compound	space group	functional	ΔHf [eV atom⁻¹]
kappa-phase CoMo₄Hf₉	-	DFT-r2SCAN	-0.15
Sr2AuN	Cmcm	DFT-r2SCAN	-0.75